When the β-W(100)/Ca3SnO(100) interface, fit 2 is calculated with r2SCAN+rVV10 with HSE06 band edges (remark: this method failed a lab check: a barrier's change between two metals on one substrate), the n-type SBH is 0.937 eV and the p-type SBH is -0.696 eV. We ran r2SCAN+rVV10 with HSE06 band edges on the Mo(100)/SrSe(100) interface (remark: this method failed a lab check: a barrier's change between two metals on one substrate) and found that its n-type SBH is 0.0456 eV and its p-type SBH is 2.89 eV. When HfB2 on InAlP2(110) is calculated with r2SCAN with HSE06 band edges (remark: this method failed a lab check: a barrier's change between two contacts on one III–V crystal; this method failed a lab check: a barrier's change between two nitrides or other such compounds on Si or Ge), the n-type SBH is 0.856 eV and the p-type SBH is 1.38 eV. When the MnBi(10-10)/Cs2PbCl6(110) interface is calculated with r2SCAN+rVV10 with HSE06 band edges (remark: this method failed a lab check: a barrier's change between two metals on one substrate), the n-type SBH is 0.138 eV and the p-type SBH is 2.28 eV. When the PtGe2(101)/InGaO3(10-10) interface, fit 2 is calculated with r2SCAN+rVV10 with HSE06 band edges (remark: this method failed a lab check: a barrier's change between two metals on one substrate), the n-type SBH is 0.207 eV and the p-type SBH is 3.09 eV. We ran r2SCAN with HSE06 band edges on Mo on a BAs(110) substrate (remark: this method failed a lab check: a barrier's change between two contacts on one III–V crystal; this method failed a lab check: a barrier's change between two nitrides or other such compounds on Si or Ge) and found that its n-type SBH is 1.37 eV and its p-type SBH is 0.395 eV. We ran r2SCAN+rVV10 with HSE06 band edges on the Pd(111)/Cu2HgSiS4(010) interface (remark: this method failed a lab check: a barrier's change between two metals on one substrate) and found that its n-type SBH is 0.703 eV and its p-type SBH is 0.937 eV. When the Ir(111)/SiC2N4(111) interface is calculated with r2SCAN+rVV10 with HSE06 band edges (remark: this method failed a lab check: a barrier's change between two metals on one substrate), the n-type SBH is 2.96 eV and the p-type SBH is 2.60 eV. As measured, C on Ga2O3 (β) has a Schottky barrier for electrons of 1.5 eV (single crystal, (-201) face, graphitic carbon contact, after annealing at 595 K in N2, I-V). We ran r2SCAN+rVV10 with HSE06 band edges on the hexagonal C(0001)/rhombohedral Ga2O3(0001) interface (remark: this method failed a lab check: a barrier's change between two metals on one substrate) and found that its n-type SBH is 1.96 eV and its p-type SBH is 2.67 eV. When monolayer MoTe2 on NbN(100) is calculated with r2SCAN+rVV10 with HSE06 band edges (remark: this method failed a lab check: a barrier's change between two contacts, against spectra), the n-type SBH is 0.266 eV and the p-type SBH is 1.11 eV. We ran r2SCAN+rVV10 with HSE06 band edges on the NiB(010)/Dy2O3(110) interface (remark: this method failed a lab check: a barrier's change between two metals on one substrate; 4f levels left out) and found that its n-type SBH is 2.69 eV and its p-type SBH is 2.80 eV. When I4/mmm TiGa3(112) on Fm-3m PrN(100) is calculated with r2SCAN+rVV10 with HSE06 band edges (remark: this method failed a lab check: a barrier's change between two metals on one substrate; 4f levels left out), the n-type SBH is -0.510 eV and the p-type SBH is 0.928 eV. We ran r2SCAN+rVV10 with HSE06 band edges on the Co(0001)/rock salt-type KCl(110) interface and found that its n-type SBH is 2.48 eV. When the Hf3Te2(001)/HfS2(0001) interface is calculated with r2SCAN+rVV10 with HSE06 band edges (remark: this method failed a lab check: a barrier's change between two metals on one substrate), the n-type SBH is 0.246 eV and the p-type SBH is 1.60 eV. When Fm-3m Rh(111) on R-3m CsICl2(01-12), fit 2 is calculated with r2SCAN+rVV10 with HSE06 band edges (remark: this method failed a lab check: a barrier's change between two metals on one substrate), the n-type SBH is 1.93 eV and the p-type SBH is 1.28 eV. When the Au(111)/SrCl2(111) interface is calculated with r2SCAN+rVV10 with HSE06 band edges (remark: this method failed a lab check: a barrier's change between two metals on one substrate), the n-type SBH is 3.44 eV and the p-type SBH is 3.21 eV. When Pt2Ge on Ge(111) is calculated with r2SCAN with HSE06 band edges, the n-type SBH is 0.731 eV and the p-type SBH is -0.0780 eV. When the Al(100)/InBr(010) interface is calculated with r2SCAN+rVV10 with HSE06 band edges (remark: this method failed a lab check: a barrier's change between two metals on one substrate), the n-type SBH is 0.906 eV and the p-type SBH is 0.400 eV. When monolayer ZrSe3 on Cd(0001) is calculated with r2SCAN+rVV10 with HSE06 band edges (remark: the sheet didn't stay whole; this method failed a lab check: a barrier's change between two contacts, against spectra), the n-type SBH is 0.666 eV and the p-type SBH is 0.558 eV. We ran r2SCAN with HSE06 band edges on Li on InAlP2(110) (remark: this method failed a lab check: a barrier's change between two contacts on one III–V crystal; this method failed a lab check: a barrier's change between two nitrides or other such compounds on Si or Ge) and found that its n-type SBH is 0.104 eV and its p-type SBH is 2.13 eV. We ran r2SCAN+rVV10 with HSE06 band edges on the Cu(100)/CaTiO3(010) interface (remark: this method failed a lab check: a barrier's change between two metals on one substrate) and found that its n-type SBH is 0.374 eV and its p-type SBH is 3.55 eV. We ran r2SCAN+rVV10 with HSE06 band edges on the PtSi(100)/ZnRh2O4(111) interface (remark: this method failed a lab check: a barrier's change between two metals on one substrate) and found that its n-type SBH is 1.12 eV and its p-type SBH is 1.81 eV. When Fm-3m Ag(100) on Pm-3m Mg3NF3(100) is calculated with r2SCAN+rVV10 with HSE06 band edges (remark: this method failed a lab check: a barrier's change between two metals on one substrate), the n-type SBH is 2.51 eV and the p-type SBH is 2.97 eV. When Fm-3m TiN(100) on P63mc AlN(10-10) is calculated with r2SCAN+rVV10 with HSE06 band edges (remark: this method failed a lab check: a barrier's change between two metals on one substrate), the n-type SBH is 2.54 eV and the p-type SBH is 3.10 eV. We ran r2SCAN+rVV10 with HSE06 band edges on I4/m Ti5Te4(110) on P-3m1 SnS2(0001) (remark: this method failed a lab check: a barrier's change between two metals on one substrate) and found that its n-type SBH is 0.284 eV and its p-type SBH is 2.00 eV. When La on an AlAs(110) substrate is calculated with r2SCAN with HSE06 band edges (remark: this method failed a lab check: a barrier's change between two contacts on one III–V crystal; this method failed a lab check: a barrier's change between two nitrides or other such compounds on Si or Ge), the n-type SBH is 0.620 eV and the p-type SBH is 1.37 eV. When the MoP(10-10)/monoclinic HfO2(11-1) interface is calculated with r2SCAN+rVV10 with HSE06 band edges (remark: this method failed a lab check: a barrier's change between two metals on one substrate), the n-type SBH is 2.28 eV and the p-type SBH is 3.39 eV. We ran r2SCAN with HSE06 band edges on Ni on an InAlP2(110) substrate (remark: this method failed a lab check: a barrier's change between two contacts on one III–V crystal; this method failed a lab check: a barrier's change between two nitrides or other such compounds on Si or Ge) and found that its n-type SBH is 1.04 eV and its p-type SBH is 1.19 eV. We ran r2SCAN+rVV10 with HSE06 band edges on the Pd4Se(001)/Bi2Ti4O11(100) interface (remark: this method failed a lab check: a barrier's change between two metals on one substrate) and found that its n-type SBH is 0.812 eV and its p-type SBH is 2.75 eV. When the Ag(111)/zabuyelite-type Li2CO3(001) interface is calculated with r2SCAN+rVV10 with HSE06 band edges, the n-type SBH is 3.81 eV. We ran r2SCAN+rVV10 with HSE06 band edges on the LaS(100)/Ba2ZnO3(001) interface (remark: this method failed a lab check: a barrier's change between two metals on one substrate) and found that its n-type SBH is 0.357 eV and its p-type SBH is 4.11 eV. We ran r2SCAN with hybrid band edges on amorphous Y0.6P0.4O1.9 on 4H-SiC (remark: a learned potential made the glass; this method failed a lab check: barrier for electrons) and found that its conduction-edge offset (barrier for electrons) is 1.76 eV.